With r2SCAN+rVV10, we obtain for LaGaSb2 [P6/mmm] an imaginary part of the interband dielectric function at 3 eV of 16 and an imaginary part of the interband dielectric function at 5 eV of 8.2.
With r2SCAN, we obtain for Y2Cu4AlGe3 [P-4m2] an imaginary part of the interband dielectric function at 3 eV of 13 and an imaginary part of the interband dielectric function at 5 eV of 9.0.
With r2SCAN, we obtain for La2Rh3As [R-3m] an imaginary part of the interband dielectric function at 0.5 eV of 66, an imaginary part of the interband dielectric function at 0.75 eV of 45, an imaginary part of the interband dielectric function at 1 eV of 29, an imaginary part of the interband dielectric function at 1.25 eV of 25, an imaginary part of the interband dielectric function at 1.5 eV of 22 and an imaginary part of the interband dielectric function at 2 eV of 21.
With r2SCAN, we obtain for Mg14ZnSi [Amm2] an imaginary part of the interband dielectric function at 3 eV of 4.0 and an imaginary part of the interband dielectric function at 5 eV of 0.77.
With r2SCAN, we obtain for Ca12Zn6Sn [Im-3] an imaginary part of the interband dielectric function at 0.5 eV of 98, an imaginary part of the interband dielectric function at 0.75 eV of 33, an imaginary part of the interband dielectric function at 1 eV of 31, an imaginary part of the interband dielectric function at 1.25 eV of 26, an imaginary part of the interband dielectric function at 1.5 eV of 19 and an imaginary part of the interband dielectric function at 2 eV of 9.4.
With r2SCAN, we obtain for Ti5Re4Ga [P4/mmm] an imaginary part of the interband dielectric function at 3 eV of 20 and an imaginary part of the interband dielectric function at 5 eV of 15.
Calculations on Hf4N3 [I4/mmm] with r2SCAN yield an imaginary part of the interband dielectric function at 0.5 eV of 49, an imaginary part of the interband dielectric function at 0.75 eV of 46, an imaginary part of the interband dielectric function at 1 eV of 36, an imaginary part of the interband dielectric function at 1.25 eV of 28, an imaginary part of the interband dielectric function at 1.5 eV of 19 and an imaginary part of the interband dielectric function at 2 eV of 14.
Calculations on La2InF2 [I4/mmm] with r2SCAN yield an imaginary part of the interband dielectric function at 0.5 eV of 4.5, an imaginary part of the interband dielectric function at 0.75 eV of 3.7, an imaginary part of the interband dielectric function at 1 eV of 14, an imaginary part of the interband dielectric function at 1.25 eV of 11, an imaginary part of the interband dielectric function at 1.5 eV of 8.7 and an imaginary part of the interband dielectric function at 2 eV of 8.0.